DFT results

Formula & Space group & Theory & Result \\
\hline
TiV$_6$Ga & F4$_1$32 & r2SCAN & ρ$_{calc}$ 6.27 g/cm^3; decomposition energy ΔE$_d$ (compound minus competing phases) 71 meV per atom; crystal binding energy relative to isolated atoms 4.53 eV/atom; total DOS at the Fermi energy 1.06 per eV per atom \\
MgHfN$_2$ & I4$_1$/amd & r2SCAN & ρ$_{calc}$ 8.59 g/cm^3; decomposition energy ΔE$_d$ (compound minus competing phases) -158 meV per atom; crystal binding energy relative to isolated atoms 6.09 eV/atom \\